DFT-HSE06 predicts that In2AlGa3As4Sb2 (Cm) has a V/N of 26.9 A^3/atom.

DFT-PBEsol gives La₄Y₂O₉ (lanthanum yttrium oxide) (P3m1, No. 156) (remark: doubtful) a mh* (harmonic average over directions) of 3.881 m0.

DFT-r2SCAN predicts that BaSr5SSe3Te2 (Cm) (-1.6% uniaxial strain along [100]) (remark: without LO-TO splitting) has a highest phonon wavenumber at q = 0 (without LO–TO splitting) of 191 cm^-1.

HISS predicts that SnPbGe₃Si₃ (Pm, No. 6) has an electron effective mass of 0.10 m0.